Within r²SCAN, GdPdCd (P-62m) is found to have a permittivity at 633 nm (ε1) of -4.9 and a permittivity at 633 nm (ε2) of 16.
the Ca-Pt-Ga compound Ca₂PtGa (R3m, #160) was studied in r2SCAN+rVV10, where its permittivity at 633 nm (ε1) equals -7.0 and its permittivity at 633 nm (ε2) equals 7.0.